Calculated properties

Calculations on Ti2NbN3 (space group Immm) with MACE-MPA-0 (machine-learned potential) yield a volume of 10.0 Å³/atom. With MACE-MPA-0 (machine-learned potential), we obtain for AsHg2I (space group R3m, no. 160) a volume of 35.2 Å³/atom.